argon–cadmium neutral-atom pair in isolation, lowest electronic state found, head-on collision, by centre-of-mass energy by scalar-relativistic ωB97M-V (remark: not checked against measurements) -> closest-approach distance at 1000 eV 0.583 Å, closest-approach distance at 3000 eV 0.3949 Å
silicon–lutetium neutral-atom pair in isolation, lowest electronic state found, head-on collision, by centre-of-mass energy by scalar-relativistic PBE0 (remark: not checked against measurements) -> closest-approach distance at 1000 eV 0.556 Å, closest-approach distance at 3000 eV 0.3872 Å
zirconium–rhenium neutral-atom pair in isolation, lowest electronic state found, head-on collision, by centre-of-mass energy by scalar-relativistic CCSD(T) (remark: not checked against measurements; lacks spin-orbit coupling, which matters here) -> closest-approach distance at 1 eV 1.708 Å, closest-approach distance at 3 eV 1.653 Å, closest-approach distance at 10 eV 1.536 Å, closest-approach distance at 30 eV 1.377 Å, closest-approach distance at 100 eV 1.156 Å
beryllium–iodine neutral-atom pair in isolation, lowest electronic state found, head-on collision, by centre-of-mass energy by scalar-relativistic r2SCAN (remark: not checked against measurements) -> closest-approach distance at 1000 eV 0.3782 Å, closest-approach distance at 3000 eV 0.2351 Å
an isolated pair of neutral H and Ge atoms, lowest electronic state found, head-on collision, by centre-of-mass energy by scalar-relativistic CCSD(T) (remark: not checked against measurements) -> closest-approach distance at 1 eV 1.086 Å, closest-approach distance at 3 eV 1.014 Å, closest-approach distance at 10 eV 0.865 Å, closest-approach distance at 30 eV 0.671 Å, closest-approach distance at 100 eV 0.4435 Å, closest-approach distance at 300 eV 0.2884 Å
an isolated pair of neutral Ne and Cl atoms, lowest electronic state found, head-on collision, by centre-of-mass energy by scalar-relativistic ωB97M-V (remark: not checked against measurements) -> closest-approach distance at 1 eV 1.973 Å, closest-approach distance at 3 eV 1.696 Å, closest-approach distance at 10 eV 1.367 Å, closest-approach distance at 30 eV 1.052 Å, closest-approach distance at 100 eV 0.784 Å, closest-approach distance at 300 eV 0.582 Å
an isolated pair of neutral Y and I atoms, lowest electronic state found, head-on collision, by centre-of-mass energy by scalar-relativistic CCSD(T) (remark: not checked against measurements; less sure, as one determinant describes the pair poorly) -> closest-approach distance at 100 eV 1.264 Å
sulfur–ruthenium neutral-atom pair in isolation, lowest electronic state found, head-on collision, by centre-of-mass energy by scalar-relativistic MP2 (remark: not checked against measurements) -> closest-approach distance at 1 eV 1.565 Å, closest-approach distance at 3 eV 1.515 Å, closest-approach distance at 10 eV 1.398 Å, closest-approach distance at 30 eV 1.230 Å, closest-approach distance at 100 eV 1.001 Å, closest-approach distance at 1000 eV 0.544 Å
indium–xenon neutral-atom pair in isolation, lowest electronic state found, head-on collision, by centre-of-mass energy by scalar-relativistic r2SCAN (remark: not checked against measurements) -> closest-approach distance at 1 eV 2.623 Å, closest-approach distance at 3 eV 2.307 Å, closest-approach distance at 10 eV 1.943 Å, closest-approach distance at 30 eV 1.613 Å, closest-approach distance at 100 eV 1.273 Å, closest-approach distance at 300 eV 1.007 Å
neon–chromium neutral-atom pair in isolation, lowest electronic state found, head-on collision, by centre-of-mass energy by scalar-relativistic r2SCAN (remark: not checked against measurements) -> closest-approach distance at 1000 eV 0.402 Å, closest-approach distance at 3000 eV 0.2507 Å
xenon–osmium neutral-atom pair in isolation, lowest electronic state found, head-on collision, by centre-of-mass energy by scalar-relativistic Hartree-Fock (remark: not checked against measurements; lacks spin-orbit coupling, which matters here) -> closest-approach distance at 1 eV 2.826 Å, closest-approach distance at 3 eV 2.305 Å, closest-approach distance at 10 eV 1.919 Å, closest-approach distance at 30 eV 1.609 Å, closest-approach distance at 100 eV 1.296 Å
calcium–rhodium neutral-atom pair in isolation, lowest electronic state found, head-on collision, by centre-of-mass energy by scalar-relativistic PBE0 (remark: not checked against measurements) -> closest-approach distance at 1000 eV 0.581 Å, closest-approach distance at 3000 eV 0.3977 Å
nitrogen–zirconium neutral-atom pair in isolation, lowest electronic state found, head-on collision, by centre-of-mass energy by scalar-relativistic ωB97M-V (remark: not checked against measurements) -> closest-approach distance at 1 eV 1.289 Å, closest-approach distance at 3 eV 1.252 Å, closest-approach distance at 10 eV 1.160 Å, closest-approach distance at 30 eV 1.021 Å, closest-approach distance at 100 eV 0.826 Å, closest-approach distance at 300 eV 0.626 Å
an isolated pair of neutral Be and V atoms, lowest electronic state found, head-on collision, by centre-of-mass energy by scalar-relativistic LDA (remark: not checked against measurements) -> closest-approach distance at 1000 eV 0.2846 Å, closest-approach distance at 3000 eV 0.1656 Å
palladium–antimony neutral-atom pair in isolation, lowest electronic state found, head-on collision, by centre-of-mass energy by scalar-relativistic LDA (remark: not checked against measurements) -> closest-approach distance at 1000 eV 0.714 Å, closest-approach distance at 3000 eV 0.516 Å
aluminum–hafnium neutral-atom pair in isolation, lowest electronic state found, head-on collision, by centre-of-mass energy by scalar-relativistic PBE0 (remark: not checked against measurements; lacks spin-orbit coupling, which matters here) -> closest-approach distance at 1 eV 2.007 Å, closest-approach distance at 3 eV 1.845 Å, closest-approach distance at 10 eV 1.583 Å, closest-approach distance at 30 eV 1.317 Å, closest-approach distance at 100 eV 1.031 Å
zirconium–barium neutral-atom pair in isolation, lowest electronic state found, head-on collision, by centre-of-mass energy by scalar-relativistic MP2 (remark: not checked against measurements) -> closest-approach distance at 1000 eV 0.710 Å, closest-approach distance at 3000 eV 0.507 Å
tellurium–thallium neutral-atom pair in isolation, lowest electronic state found, head-on collision, by centre-of-mass energy by scalar-relativistic Hartree-Fock (remark: not checked against measurements) -> closest-approach distance at 300 eV 1.048 Å, closest-approach distance at 1000 eV 0.784 Å, closest-approach distance at 3000 eV 0.575 Å
magnesium–niobium neutral-atom pair in isolation, lowest electronic state found, head-on collision, by centre-of-mass energy by scalar-relativistic MP2 (remark: not checked against measurements) -> closest-approach distance at 3000 eV 0.3275 Å
lanthanum–osmium neutral-atom pair in isolation, lowest electronic state found, head-on collision, by centre-of-mass energy by scalar-relativistic ωB97M-V (remark: not checked against measurements) -> closest-approach distance at 1000 eV 0.765 Å, closest-approach distance at 3000 eV 0.566 Å
an isolated pair of neutral C and Ar atoms, lowest electronic state found, head-on collision, by centre-of-mass energy by scalar-relativistic CCSD(T) (remark: not checked against measurements) -> closest-approach distance at 1 eV 1.828 Å, closest-approach distance at 3 eV 1.506 Å, closest-approach distance at 10 eV 1.208 Å, closest-approach distance at 30 eV 0.979 Å, closest-approach distance at 100 eV 0.743 Å, closest-approach distance at 300 eV 0.510 Å
magnesium–zinc neutral-atom pair in isolation, lowest electronic state found, head-on collision, by centre-of-mass energy by scalar-relativistic LDA (remark: not checked against measurements) -> closest-approach distance at 1000 eV 0.4449 Å, closest-approach distance at 3000 eV 0.2942 Å
an isolated pair of neutral Ti and Nb atoms, lowest electronic state found, head-on collision, by centre-of-mass energy by scalar-relativistic ωB97M-V (remark: not checked against measurements) -> closest-approach distance at 1 eV 1.630 Å, closest-approach distance at 3 eV 1.559 Å, closest-approach distance at 10 eV 1.423 Å, closest-approach distance at 30 eV 1.247 Å, closest-approach distance at 100 eV 1.017 Å, closest-approach distance at 300 eV 0.802 Å
calcium–rubidium neutral-atom pair in isolation, lowest electronic state found, head-on collision, by centre-of-mass energy by scalar-relativistic LDA (remark: not checked against measurements) -> closest-approach distance at 1 eV 2.723 Å, closest-approach distance at 3 eV 2.202 Å, closest-approach distance at 10 eV 1.771 Å, closest-approach distance at 30 eV 1.433 Å, closest-approach distance at 100 eV 1.086 Å, closest-approach distance at 300 eV 0.811 Å